Calculated properties

IrSbP [P21/c], (010) surface, 12.3 Å film; TPSS; ionization potential 4.85 eV
(11-20)-oriented Ti2SnN surface [P6_3/mmc], 7.8 Å slab; PBEsol; computed band gap 0.00 eV